First-principles data

We ran DD-PBE0 on HSE06 geometries on a Se atom occupying an O lattice site (SeO) in wurtzite ZnO (P63mc, no. 186) (defect charge +1, electron spin 1/2, point symmetry ~C1) and found that its N↑ − N↓ summed over all O atoms is 0.36 electrons, its N↑ − N↓ summed over all Se atoms is 0.52 electrons and its N↑ − N↓ summed over all Zn atoms is 0.11 electrons.

We ran HSE06 on a Si atom occupying a Sn lattice site (SiSn) in tetragonal rutile SnO2 (+1 charge state, S = 1/2, near-C2v symmetry) and found that its N↑ − N↓ summed over all O atoms is 1.02 electrons, its N↑ − N↓ summed over all Si atoms is -0.01 electrons and its N↑ − N↓ summed over all Sn atoms is -0.02 electrons.

We ran r²SCAN on HSE06 geometries on an Os atom occupying a Si lattice site (OsSi) in alpha-quartz SiO2 (P3221, no. 154) (defect charge +1, electron spin 1/2, point symmetry ~C2) and found that its N↑ − N↓ summed over all O atoms is 0.37 electrons, its N↑ − N↓ summed over all Os atoms is 0.61 electrons and its N↑ − N↓ summed over all Si atoms is 0.02 electrons.

We ran r²SCAN on HSE06 geometries on the O vacancy (VO) in rutile TiO2 (P42/mnm, no. 136) (spin-1/2 center with charge +1, near-Cs symmetry) (remark: the defect's images may have set the spin's place; its structure isn't quite that of the measured centre) and found that its N↑ − N↓ summed over all O atoms is 0.02 electrons and its N↑ − N↓ summed over all Ti atoms is 0.98 electrons.

When a vacancy of Zr in monoclinic ZrO2 (P21/c) (charge -1, spin 1/2, about C1 symmetry) is calculated with DD-PBE0 on HSE06 geometries (remark: the state is in doubt), the N↑ − N↓ summed over all O atoms is 1.00 electrons and the N↑ − N↓ summed over all Zr atoms is 0.00 electrons.

We ran r²SCAN on HSE06 geometries on the Zr vacancy (VZr) in zircon (ZrSiO4) (spin-1/2 center with charge -3, near-Cs symmetry) (remark: this charge is never the stable one; the state is in doubt) and found that its N↑ − N↓ summed over all O atoms is 1.02 electrons, its N↑ − N↓ summed over all Si atoms is -0.01 electrons and its N↑ − N↓ summed over all Zr atoms is -0.01 electrons.

When the O vacancy (VO) in bixbyite Y2O3 (defect charge +1, electron spin 1/2, point symmetry ~C1) is calculated with HSE06, the N↑ − N↓ summed over all O atoms is 0.26 electrons and the N↑ − N↓ summed over all Y atoms is 0.74 electrons.

We ran HSE06 on a single vacancy next to O at an interstitial site (V_Si–O_i) in diamond cubic Si (+1 charge state, S = 1/2, near-C2v symmetry) and found that its N↑ − N↓ summed over all O atoms is 0.07 electrons and its N↑ − N↓ summed over all Si atoms is 0.94 electrons.

When the Ti vacancy (VTi) in antiferrodistortive SrTiO3 (defect charge -1, electron spin 1/2, point symmetry ~C1) is calculated with HSE06 (remark: this charge is never the stable one; the state is in doubt; some of the distortion may be the host's own), the N↑ − N↓ summed over all O atoms is 1.00 electrons, the N↑ − N↓ summed over all Sr atoms is 0.00 electrons and the N↑ − N↓ summed over all Ti atoms is 0.00 electrons.